{"formula": "HCl(ads) → Cl(ads) + H(ads) on Mo(321) with 9.0 Cl atoms per nm² preadsorbed", "case": "supercell area of 1.11 nm²", "xc": "r2SCAN+rVV10//rev-vdW-DF2", "remark": "the same calculation in rev-vdW-DF2 missed its lab check on clean surfaces' barriers; the layer rearranges into a higher form than its reference, and a lower one may exist; the saddle is mainly another motion than the bond's breaking", "activation barrier from the adsorbed reactant [eV]": 0.55, "reverse activation barrier from the separately adsorbed products [eV]": 1.99, "energy of the transition state relative to the gas-phase reactant [eV]": 0.32}
{"formula": "decomposition of surface-bound N₂ to 2 surface-bound nitrogen atoms on the Ru(101̄1) facet", "xc": "rev-vdW-DF2", "remark": "this method missed its lab check", "activation barrier from the adsorbed reactant [eV]": 0.86, "energy of the transition state relative to the gas-phase reactant [eV]": -0.08}
{"formula": "the reaction O3* → O2* + O* on Rh(111) precovered with 6.0 O per nm²", "case": "1.01 nm² cell", "xc": "optB88-vdW//rev-vdW-DF2", "remark": "the same calculation in rev-vdW-DF2 missed its lab check on clean surfaces' barriers; an adsorbed state may be short-lived; it may split as it lands", "activation barrier from the adsorbed reactant [eV]": 0.02}
{"formula": "the reaction BH2OC(CH3)(CHC(CH3)(O))* → acac* + BH2* on Ir(211)", "case": "acac: acetylacetonate", "xc": "RPBE//rev-vdW-DF2", "remark": "a bond is so stretched that an adsorbate may be little more than its pieces; the barrier may be far too high, as the path may not begin at the reactant's lowest pose; the saddle is mainly another motion than the bond's breaking; further bonds break past the saddle", "activation barrier from the adsorbed reactant [eV]": 0.97}